First-principles data

AlMgY (space group Imma) by DFT-r2SCAN → K0 62 GPa